With r2SCAN on r2SCAN+rVV10 geometries, we obtain for the adsorbed product of the step O-HfCl3* + H2S → O-HfCl2(SH)* + HCl (earlier: HfCl4 binds at O-H and loses Cl as HCl) on α-cristobalite SiO2(101) surface with 4.9 single silanol groups per nm² (coverage 0.61 per nm²) (remark: the product may have lower forms) an E_vac(with adsorbate) − E_vac(without adsorbate) of 0.48 eV.